First-principles data

[BEEF-vdW on rev-vdW-DF2 geometries] clean rutile TiO2(110), ordered monolayer of the carboxylic acid C12H25NO2 (R-COOH → RCOO* + H*, R = 11-aminoundecyl, H* on a surface anion), Γ = 3.49 molecules nm⁻², 2/cell (remark: this kind of calculation missed its lab check; sensitive to the slab's thickness; such changes were mostly too negative; protons moved, so the layer isn't quite the equation's product): work function change upon coating (vacuum level shift, no band bending) = -2.39 eV
[optB88-vdW on rev-vdW-DF2 geometries] bare Ni(111), ordered monolayer of the alcohol C10H5F17O (R-OH → RO* + ½ H2, R = 1H,1H,2H,2H-perfluorodecyl), 3.21 molecules per nm², 1 per cell (remark: this kind of calculation missed its lab check; such changes were mostly too negative; noisy by about 0.05 eV): overlayer-induced change in work function ΔW = -0.49 eV